First-principles data

At the r2SCAN+rVV10 level, trigonal CaY₂HfTe₆ in P3̄1m shows a mass density of 5.79 g cm⁻³ and a cohesive energy of the solid of 4.73 eV atom⁻¹.
According to DFT (r2SCAN), NiGe2 in Pnnm has a mass density of 7.37 g cm⁻³, a formation energy with respect to competing phases of 107 meV per atom, a cohesive energy of the solid of 4.19 eV atom⁻¹ and a D(E_F) of 0.35 per eV per atom.
According to RPBE, orthorhombic Rh₃In₅SiTe in Fmm2 (remark: +0.99 eV and +0.89 eV on other faces) has an E_ads(O) − E_ads(CO) (RPBE) of 2.03 eV.
At the r2SCAN+rVV10 level, diaspore (AlO(OH)) in Pnma shows a computed E_g of 6.62 eV.
At the DFT (r2SCAN) level, Mo3Sb2O12 in Pbcn shows a magnetization M of 0.00 μB per atom.
According to DFT (r2SCAN), the (010) surface of CuNiS4 in P21/c (slab: large) has a fluorine adsorption energy calculated with the r²SCAN functional of 0.50 eV.
At the DFT (r2SCAN) level, orthorhombic KY₃Si₄ in Pmmn shows a magnetization M of 0.00 μB per atom.
At the DFT (r2SCAN) level, monoclinic ordered Sc₀.₂₅Al₀.₇₅N in Cm shows a formation energy of -1.61 eV atom⁻¹.